DFT results

## CdZnW2O8 [P2, No. 3]
HSE06@PBE results
calculated smallest direct gap: 4.766 eV

## CoCuSb6 [Pmn21, No. 31]
PBE+D3(BJ) results
electronic density of states near the Fermi level (within about 0.4 eV): 0.504 states/eV per atom

## δ-TiCu, +2.4% uniaxial strain along [100]
PBEsol results
unit-cell parameter c: 3.800 Å
crystal density: 6.761 g/cm^3
mean NN distance: 2.617 Å
shortest bond length from Ti to its first coordination sphere: 2.617 Å
maximum distance from Ti to its first-shell neighbors: 2.752 Å
average lateral strain: -1.156 %
experimental value: unstrained TiCu (amorphous): density = 6.25 g/cm³; unstrained TiCu (δ, L1_0, P4/mmm): a = 3.14, c = 2.856 Å

## TeMoO6 [P4mm, No. 99], on the lattice of WMoO6
PET-OMAD-S (machine-learned potential) results
remark: without LO-TO splitting
maximum zone-center phonon frequency (no LO-TO splitting): 1006 cm⁻¹

## HfZrN2 [P4/mmm, No. 123]
PBEsol results
remark: without LO-TO splitting
maximum zone-center phonon frequency (no LO-TO splitting): 526 cm⁻¹

## yttrium trichloride, 2D sheet, +1.5% biaxial strain in its plane
r2SCAN results
me*: 2.56 mₑ

## B12GeC2 [Cm, No. 8], -1.2% uniaxial strain along [001]
HSE06@PBE results
calculated E_gap: 3.51 eV

## NbTaN2 [P-6m2, No. 187], P-6m2 order with 62% unlike pairs
r2SCAN results
cell volume per atom: 10.8 Å^3/atom

## Sr2TiNbO6 [P4/mmm, No. 123], +3% biaxial strain in the (001) plane
LDA results
electronic density of states near the Fermi level (within about 0.2 eV): 0.226 states/eV per atom

## WTiO4 [Pmn21], at 8 GPa
r2SCAN results
calculated E_gap: 0.00 eV

## In4PAs3 [R3m, No. 160], at 2 GPa
PBEsol results
calculated E_gap: 0.00 eV

## In2Ga3As5 [C2, No. 5], -3.6% uniaxial strain along [100]
SevenNet-l3i5 (machine-learned potential) results
energy relative to the unstrained structure: 6.889 meV atom⁻¹
uniaxial stress (tension positive): -2.274 GPa